Compound; Space group; Case; Method; Remark; Result
InCrF4 (indium chromium fluoride); P-43m, no. 215; -; MACE-MPA-0 (machine-learned potential); -; "elastic constant C11 23.58 GPa; elastic constant C12 26.79 GPa; elastic constant C44 7.92 GPa"
FeTaSe4 (iron tantalum selenide); -; 2D sheet, uniaxial Δa/a_0 = +2.4%, with a the shortest lattice vector; PET-MAD-S 1.6 (machine-learned potential); without LO-TO splitting; ω_max(Γ) 310 cm⁻¹
BaFe2PAs; I4mm, no. 107; biaxially strained by +3% in the (110) plane; DFT (PBEsol); -; strain component in the direction normal to (110) -1.542 %
cubic SZO; -; -; HSE06 hybrid DFT; -; calculated band-gap energy 4.92 eV